Simulation summary

wurtzite ZnS in P63mc, +1.5% shear strain between [0001] and [1-100]
functional: PBEsol
strain energy: 0.388 meV/atom
shear stress τ: 0.429 GPa

Ni2TiSi2 in P4/mbm
functional: HSE06
DOS near E_F (about ±0.2 eV): 0.351 states/eV per atom
degree of spin polarisation around E_F: -1.41 %
largest on-site spin moment: 0.228 μB